Calculated properties

the MoFe<sub>2</sub>B<sub>4</sub> (001) surface (Immm) (12.5 Å film) was studied in GGA-PBEsol, where its specific surface energy equals 2.7 J/m².
NaAuCu<sub>2</sub>Hg<sub>2</sub>I<sub>8</sub> (F222) was studied in r²SCAN+D3(BJ), where its calculated band gap equals 0.8 eV.
A neutral Se-on-Pb antisite defect in ordered PbS<sub>0.5</sub>Se<sub>0.5</sub> (R-3m) (28-atom cell) was studied in GGA-PBE, where its mean radial shift ⟨Δr⟩ of the defect's first neighbours (negative if inward) equals 0.060 Å and its maximum displacement of a host atom from its unrelaxed position equals 0.167 Å.
A Ti substitutional on Nb in ordered Ta<sub>0.6</sub>Nb<sub>0.4</sub>C (R-3m) (1 in 8) was studied in GGA-PBE, where its cell parameter a equals 3.164 Å, its unit-cell parameter c equals 38.73 Å, its mean dopant–neighbour distance over the 6 closest atoms equals 2.221 Å and its relative change in mean atomic volume equals -0.439 %.
Within HSE06@PBE, the zinc silicon nitride (11-20) surface (R3m) (7.6 Å film) is found to have a calculated minimum direct band gap of 2.483 eV.
Within GGA-PBEsol, the RuCoGeSi (001) surface (P2<sub>1</sub>) (14.1 Å film) is found to have an average nearest-neighbour interatomic distance of 2.346 Å, a geometric slab thickness excluding atomic radii of 13.23 Å and a closest atom–atom distance of 2.256 Å.
Within GGA-PBEsol, the Fe<sub>3</sub>Sn (0001) surface (P6<sub>3</sub>/mmc) (4.3 Å film) is found to have a magnetization M of 1.8 μB/atom.
Within GGA-PBEsol, an Al substitutional on Si in ordered Ge<sub>0.75</sub>Si<sub>0.25</sub> (P-6m2) (1 in 8) is found to have an energy of substitution of 0.3 eV.
PbCdSeTe (R3m) was studied in GGA-PBEsol, where its calculated E<sub>gap</sub> (HOMO-LUMO) equals 0.102 eV.
Within GGA-PBEsol, the (11-20) surface of CdHgTe2 (P3m1) (4.6 Å film) is found to have an ionisation energy of 5.4 eV.
Within MACE-MPA-0 (machine-learned potential), a Ge substitutional on In in MgIn<sub>2</sub>TiN<sub>4</sub> (P-6m2) (1 in 8) is found to have an energy of substitution of -1.0 eV.
A neutral Al-on-Mg antisite defect (6-fold site) in Mg<sub>3</sub>Al<sub>2</sub>N<sub>4</sub> (C2/c) (36-atom cell, from the pure elements) was studied in PET-MAD-S 1.6 (machine-learned potential), where its E<sub>f</sub> equals 1.0 eV.
Within AM05, the (001) surface of CoNiSi2 (P21) (13.3 Å film) is found to have a work function Φ of 4.6 eV.
Within r²SCAN, the MgIn<sub>5</sub> (10-10) surface (P-62m) (20.2 Å film) (remark: doubtful: the k-mesh, or the interpolation on it, may be too coarse) is found to have an average DOS within approximately ±0.2 eV of the Fermi level of 0.425 states/eV per atom.
Sr<sub>3</sub>CdIn<sub>2</sub>Al<sub>6</sub>Sb<sub>3</sub> (P31m) was studied in GGA-PBEsol, where its ΔE<sub>f</sub> equals -0.2 eV/atom.
Within MACE-MPA-0 (machine-learned potential), a Cl substitutional on Te (site 1 of 3) in ordered PtSe<sub>1.25</sub>Te<sub>0.75</sub> (P3m1) (1 in 9) (remark: doubtful: it includes the strain energy of another functional's geometry) is found to have an energy of substitution of 0.3 eV.